Calculated properties

Within r²SCAN, one extra H2O molecule (intact or dissociated into two OH groups) in a-InGaZnO$_4$ (cooling rate 3 K/ps) (at a site beside a void where it rests at charge 0 as two hydroxyls, with O bonded to Zn at 2.17 Å, In at 2.21 Å, Ga at 2.31 Å, and O bonded to Ga at 1.99 Å, In at 2.15 Å) (remark: a learned potential made the glass; not checked against measurements, and a related check on crystals missed; one site in one model) is found to have an energy as two hydroxyls less that as the whole molecule of -0.37 eV. one added water molecule (whole or as two hydroxyls) in amorphous In-Ga oxide (In:Ga = 1:2) (at a site beside a void where it rests at charge 0 as two hydroxyls, with O bonded to Ga at 1.85 Å, Ga at 1.87 Å, and O bonded to In at 2.18 Å, In at 2.22 Å, Ga at 2.25 Å) was studied in HSE06 (relaxed in HSE06) (remark: a learned potential made the glass; not checked against measurements, and a related check on crystals missed; one site in one model), where its energy as two hydroxyls less that as the whole molecule equals -0.48 eV. Within r²SCAN, an H2O impurity (one molecule, intact or as two OH) in amorphous 3:1:1 In-Ga-Zn oxide (at a site beside a void where it rests at charge 0 as two hydroxyls, with O bonded to In at 2.18 Å, In at 2.25 Å, In at 2.27 Å, and O bonded to In at 2.20 Å, In at 2.21 Å) (remark: a learned potential made the glass; not checked against measurements, and a related check on crystals missed; one site in one model) is found to have an energy as two hydroxyls less that as the whole molecule of -0.31 eV. Within r²SCAN, one added water molecule (whole or as two hydroxyls) in amorphous In-Ga-Zn oxide (In:Ga:Zn = 1:1:2) (at a site beside a void where it rests at charge 0 as two hydroxyls, with O bonded to Ga at 1.87 Å, Zn at 2.03 Å, and O bonded to Zn at 2.04 Å, Zn at 2.19 Å, In at 2.19 Å) (remark: a learned potential made the glass; not checked against measurements, and a related check on crystals missed; one site in one model; includes a lasting rearrangement of the glass) is found to have an energy as two hydroxyls less that as the whole molecule of -0.24 eV. Within HISS, an H2O impurity (one molecule, intact or as two OH) in amorphous 1:2:1 In-Ga-Zn oxide (at a site beside a void where it rests at charge 0 as two hydroxyls, with O bonded to Ga at 1.94 Å, Zn at 2.23 Å, In at 2.29 Å, and O bonded to Ga at 2.10 Å, Ga at 2.13 Å, Zn at 2.44 Å) (remark: a learned potential made the glass; not checked against measurements, and a related check on crystals missed; one site in one model) is found to have an energy as two hydroxyls less that as the whole molecule of 0.08 eV. one added water molecule (whole or as two hydroxyls) in amorphous In-Zn oxide (In:Zn = 2:1) (at a site beside a void where it rests at charge 0 as two hydroxyls, with O bonded to In at 2.20 Å, In at 2.31 Å, In at 2.40 Å, and O bonded to Zn at 2.02 Å, In at 2.26 Å) was studied in HISS (remark: a learned potential made the glass; not checked against measurements, and a related check on crystals missed; one site in one model), where its energy as two hydroxyls less that as the whole molecule equals -0.40 eV. Within HSE06 (relaxed in HSE06), one added water molecule (whole or as two hydroxyls) in amorphous Ga-Zn oxide (Ga:Zn = 1:1) (at a site beside a void where it rests at charge 0 as two hydroxyls, with O bonded to Zn at 1.93 Å, Zn at 2.00 Å, Zn at 2.10 Å, and O bonded to Zn at 1.90 Å) (remark: a learned potential made the glass; not checked against measurements, and a related check on crystals missed; one site in one model) is found to have an energy as two hydroxyls less that as the whole molecule of -0.05 eV. Within HSE06 (relaxed in HSE06), one added water molecule (whole or as two hydroxyls) in amorphous In-Zn oxide (In:Zn = 1:5) (at a site beside a void where it rests at charge 0 as two hydroxyls, with O bonded to Zn at 1.97 Å, Zn at 2.07 Å, Zn at 2.10 Å, and O bonded to Zn at 1.94 Å, Zn at 2.01 Å, In at 2.21 Å) (remark: a learned potential made the glass; not checked against measurements, and a related check on crystals missed; one site in one model) is found to have an energy as two hydroxyls less that as the whole molecule of -0.99 eV. Within DD-PBE0, a water impurity in amorphous Ga$_2$O$_3$ (one extra H2O, in molecular form or as two OH groups) (at a site beside a void where it rests at charge 0 as two hydroxyls, with O bonded to Ga at 1.90 Å, Ga at 1.97 Å, and O bonded to Ga at 1.91 Å, Ga at 2.02 Å) (remark: a learned potential made the glass; not checked against measurements, and a related check on crystals missed; one site in one model) is found to have an energy as two hydroxyls less that as the whole molecule of -0.39 eV. Within r²SCAN, an H2O impurity (one molecule, intact or as two OH) in amorphous 2:3:1 In-Ga-Zn oxide (at a site beside a void where it rests at charge 0 as two hydroxyls, with O bonded to Ga at 1.85 Å, Ga at 2.09 Å, and O bonded to Ga at 1.91 Å, Zn at 2.09 Å) (remark: a learned potential made the glass; not checked against measurements, and a related check on crystals missed; one site in one model) is found to have an energy as two hydroxyls less that as the whole molecule of -0.64 eV. one added water molecule (whole or as two hydroxyls) in amorphous In-Zn oxide (In:Zn = 1:1) (at a site beside a void where it rests at charge 0 as two hydroxyls, with O bonded to Zn at 1.95 Å, Zn at 2.12 Å, In at 2.15 Å, and O bonded to Zn at 2.01 Å, Zn at 2.14 Å, Zn at 2.23 Å) was studied in HISS (remark: a learned potential made the glass; not checked against measurements, and a related check on crystals missed; one site in one model; includes a lasting rearrangement of the glass), where its energy as two hydroxyls less that as the whole molecule equals 0.02 eV. Within HISS, an H2O impurity (one molecule, intact or as two OH) in amorphous 1:1:4 In-Ga-Zn oxide (at a site beside a void where it rests at charge 0 as two hydroxyls, with O bonded to Zn at 2.06 Å, Zn at 2.07 Å, Zn at 2.14 Å, and O bonded to Ga at 2.02 Å, Zn at 2.03 Å, Zn at 2.24 Å) (remark: a learned potential made the glass; not checked against measurements, and a related check on crystals missed; one site in one model) is found to have an energy as two hydroxyls less that as the whole molecule of -0.68 eV. one added water molecule (whole or as two hydroxyls) in amorphous Ga-Zn oxide (Ga:Zn = 5:1) (at a site beside a void where it rests at charge 0 as two hydroxyls, with O bonded to Ga at 1.93 Å, Ga at 2.10 Å, and O bonded to Ga at 1.90 Å, Ga at 1.97 Å) was studied in DD-PBE0 (remark: a learned potential made the glass; not checked against measurements, and a related check on crystals missed; one site in one model), where its energy as two hydroxyls less that as the whole molecule equals -0.03 eV. a water impurity in amorphous In$_2$O$_3$ (one extra H2O, in molecular form or as two OH groups) (at a site beside a void where it rests at charge 0 as two hydroxyls, with O bonded to In at 2.15 Å, In at 2.17 Å, In at 2.19 Å, and O bonded to In at 2.14 Å, In at 2.17 Å) was studied in r²SCAN (remark: a learned potential made the glass; not checked against measurements, and a related check on crystals missed; one site in one model), where its energy as two hydroxyls less that as the whole molecule equals -1.08 eV. one added water molecule (whole or as two hydroxyls) in amorphous In-Ga-Zn oxide (In:Ga:Zn = 1:3:6) (at a site beside a void where it rests at charge 0 as two hydroxyls, with O bonded to Zn at 1.96 Å, Zn at 2.01 Å, Zn at 2.08 Å, and O bonded to Zn at 1.96 Å, Zn at 1.97 Å) was studied in HSE06 (relaxed in HSE06) (remark: a learned potential made the glass; not checked against measurements, and a related check on crystals missed; one site in one model), where its energy as two hydroxyls less that as the whole molecule equals -0.57 eV. Within HISS, one added water molecule (whole or as two hydroxyls) in amorphous In-Ga oxide (In:Ga = 2:1) (at a site beside a void where it rests at charge 0 as two hydroxyls, with O bonded to Ga at 1.88 Å, Ga at 1.98 Å, and O bonded to In at 2.14 Å, In at 2.20 Å) (remark: a learned potential made the glass; not checked against measurements, and a related check on crystals missed; one site in one model) is found to have an energy as two hydroxyls less that as the whole molecule of -0.13 eV. one added water molecule (whole or as two hydroxyls) in amorphous In-Ga-Zn oxide (In:Ga:Zn = 3:2:1) (at a site beside a void where it rests at charge 0 as two hydroxyls, with O bonded to Ga at 1.98 Å, In at 2.23 Å, In at 2.44 Å, and O bonded to Ga at 1.97 Å, In at 2.18 Å) was studied in HSE06 (remark: a learned potential made the glass; not checked against measurements, and a related check on crystals missed; one site in one model), where its energy as two hydroxyls less that as the whole molecule equals -0.97 eV. Within HSE06, one added water molecule (whole or as two hydroxyls) in amorphous In-Zn oxide (In:Zn = 1:2) (at a site beside a void where it rests at charge 0 as two hydroxyls, with O bonded to Zn at 1.99 Å, Zn at 2.14 Å, In at 2.27 Å, and O bonded to Zn at 2.09 Å, In at 2.17 Å) (remark: a learned potential made the glass; not checked against measurements, and a related check on crystals missed; one site in one model; includes a lasting rearrangement of the glass) is found to have an energy as two hydroxyls less that as the whole molecule of -1.15 eV. Within r²SCAN, one added water molecule (whole or as two hydroxyls) in amorphous In-Ga oxide (In:Ga = 3:1) (at a site beside a void where it rests at charge 0 as two hydroxyls, with O bonded to Ga at 1.94 Å, In at 2.18 Å, and O bonded to In at 2.21 Å, In at 2.23 Å) (remark: a learned potential made the glass; not checked against measurements, and a related check on crystals missed; one site in one model) is found to have an energy as two hydroxyls less that as the whole molecule of -0.97 eV. one added water molecule (whole or as two hydroxyls) in amorphous In-Ga oxide (In:Ga = 1:1) (at a site beside a void where it rests at charge 0 as two hydroxyls, with O bonded to Ga at 1.87 Å, In at 2.08 Å, and O bonded to Ga at 2.03 Å, In at 2.17 Å) was studied in HSE06 (remark: a learned potential made the glass; not checked against measurements, and a related check on crystals missed; one site in one model), where its energy as two hydroxyls less that as the whole molecule equals -0.31 eV. Within r²SCAN, one added water molecule (whole or as two hydroxyls) in amorphous In-Ga-Zn oxide (In:Ga:Zn = 1:3:2) (at a site beside a void where it rests at charge 0 as two hydroxyls, with O bonded to Zn at 1.94 Å, In at 2.14 Å, Zn at 2.39 Å, and O bonded to Zn at 2.04 Å, In at 2.18 Å, In at 2.42 Å) (remark: a learned potential made the glass; not checked against measurements, and a related check on crystals missed; one site in one model) is found to have an energy as two hydroxyls less that as the whole molecule of -0.39 eV.